Calculated properties

CoPt (Pmma, No. 51) by MACE-MPA-0 (machine-learned potential) → bulk modulus 229 GPa
InN4Sc3 (Pm-3m, No. 221) by r²SCAN → bulk modulus 206 GPa
AgCl2Li (Pmmn, No. 59) by GGA-PBEsol → bulk modulus 43 GPa
Al3InP4 (P-43m, No. 215) by GFN1-xTB (tight binding) → bulk modulus 69 GPa